First-principles data

r2SCAN+rVV10//rev-vdW-DF2 gives the reaction W((CH3)3CN)2(N(CH3)2)2(g) + 2 AlH3(N(CH3)3)(g) → W(s) + 2 AlH3(g) + 6 CH3NCH2(g) + 3 C2H6(g) (remark: this method missed its lab check, putting depositions too far uphill) a ΔE_elec of reaction of 8.99 eV, a ΔG_rxn (200 °C, each gas at 1 bar) of 2.02 eV, a ΔG_rxn (300 °C, each gas at 1 bar) of 0.74 eV and a ΔG_rxn (400 °C, each gas at 1 bar) of -0.53 eV. r2SCAN+rVV10//rev-vdW-DF2 predicts that the net deposition reaction of ZrSi2(s) from Zr(N(CH3)2)4(g) and 2 SiH3CH3(g), releasing 4 CH3NCH2(g), 4 H2(g) and 2 CH4(g) (remark: this method missed its lab check, putting depositions too far uphill) has a ΔE_elec of reaction of 4.26 eV, a ΔG_rxn (200 °C, each gas at 1 bar) of -0.54 eV, a ΔG_rxn (300 °C, each gas at 1 bar) of -1.41 eV and a ΔG_rxn (400 °C, each gas at 1 bar) of -2.28 eV. rev-vdW-DF2 predicts that the reaction HfCpCl3(g) + SiHCl3(g) + 5 H2(g) → HfSi(s) + 5/2 C2H4(g) + 6 HCl(g) (remark: this method missed its lab check, putting depositions too far uphill) has a ΔE_elec of reaction of 6.05 eV, a ΔG_rxn (200 °C, each gas at 1 bar) of 5.00 eV, a ΔG_rxn (300 °C, each gas at 1 bar) of 4.71 eV and a ΔG_rxn (400 °C, each gas at 1 bar) of 4.44 eV. r2SCAN+rVV10//rev-vdW-DF2 gives the reaction 1/2 Co2(CO)8(g) + 4 H2O2(g) → Co(s) + 4 CO2(g) + 4 H2O(g) (remark: this method missed its lab check, putting depositions too far uphill) a ΔE_elec of reaction of -14.31 eV, a ΔG_rxn (200 °C, each gas at 1 bar) of -16.36 eV, a ΔG_rxn (300 °C, each gas at 1 bar) of -16.78 eV and a ΔG_rxn (400 °C, each gas at 1 bar) of -17.18 eV. r2SCAN+rVV10//rev-vdW-DF2 predicts that the reaction Ir(CH2CHCH2)(CO)3(g) + 7/2 H2(g) → Ir(s) + 3 CO(g) + 3 CH4(g) (remark: this method missed its lab check, putting depositions too far uphill) has a ΔE_elec of reaction of -1.68 eV, a ΔG_rxn (200 °C, each gas at 1 bar) of -2.49 eV, a ΔG_rxn (300 °C, each gas at 1 bar) of -2.73 eV and a ΔG_rxn (400 °C, each gas at 1 bar) of -2.95 eV. RPBE//rev-vdW-DF2 predicts that the reaction RuCl4(g) + 2 [Al(CH3)2Cl]2(g) → Ru(s) + 4 Al(CH3)Cl2(g) + 4 CH3(g) (remark: this method missed its lab check, putting depositions too far uphill) has a ΔE_elec of reaction of 2.94 eV, a ΔG_rxn (200 °C, each gas at 1 bar) of -1.22 eV, a ΔG_rxn (300 °C, each gas at 1 bar) of -1.98 eV and a ΔG_rxn (400 °C, each gas at 1 bar) of -2.73 eV. RPBE//rev-vdW-DF2 gives the reaction Ti(N(CH3)2)3Cp(g) + 2/3 Si3H8(g) → TiSi2(s) + CpH(g) + 3 CH3NCH2(g) + 11/3 H2(g) (remark: this method missed its lab check, putting depositions too far uphill) a ΔE_elec of reaction of 2.93 eV, a ΔG_rxn (200 °C, each gas at 1 bar) of -1.45 eV, a ΔG_rxn (300 °C, each gas at 1 bar) of -2.23 eV and a ΔG_rxn (400 °C, each gas at 1 bar) of -3.02 eV. rev-vdW-DF2 gives the reaction MoF6(g) + 14 SiHCl3(g) → MoSi2(s) + 21/2 SiCl4(g) + 3/2 SiF4(g) + 7 H2(g) (remark: this method missed its lab check, putting depositions too far uphill) a ΔE_elec of reaction of -7.38 eV, a ΔG_rxn (200 °C, each gas at 1 bar) of -8.62 eV, a ΔG_rxn (300 °C, each gas at 1 bar) of -8.82 eV and a ΔG_rxn (400 °C, each gas at 1 bar) of -9.03 eV. rev-vdW-DF2 predicts that the reaction Rh(C2H4)2(acac)(g) + 13/2 H2(g) → Rh(s) + 2 CO(g) + 7 CH4(g) (acac: acetylacetonate) (remark: this method missed its lab check, putting depositions too far uphill) has a ΔE_elec of reaction of -4.59 eV, a ΔG_rxn (200 °C, each gas at 1 bar) of -5.45 eV, a ΔG_rxn (300 °C, each gas at 1 bar) of -5.76 eV and a ΔG_rxn (400 °C, each gas at 1 bar) of -6.05 eV. optB88-vdW//rev-vdW-DF2 predicts that Ni(PF3)4(g) + 2 SiH3N(CH3)2(g) → NiSi2(s) + 2 HN(CH3)2(g) + 4 PF3(g) + 2 H2(g) (remark: this method missed its lab check, putting depositions too far uphill) has a ΔE_elec of reaction of 1.38 eV, a ΔG_rxn (200 °C, each gas at 1 bar) of -2.13 eV, a ΔG_rxn (300 °C, each gas at 1 bar) of -2.82 eV and a ΔG_rxn (400 °C, each gas at 1 bar) of -3.50 eV. rev-vdW-DF2 predicts that the reaction Pt(CH3)3Cp(g) + 23 O3(g) → Pt(s) + 8 CO2(g) + 23 O2(g) + 7 H2O(g) (remark: this method missed its lab check, putting depositions too far uphill) has a ΔE_elec of reaction of -79.45 eV, a ΔG_rxn (200 °C, each gas at 1 bar) of -88.42 eV, a ΔG_rxn (300 °C, each gas at 1 bar) of -90.39 eV and a ΔG_rxn (400 °C, each gas at 1 bar) of -92.30 eV.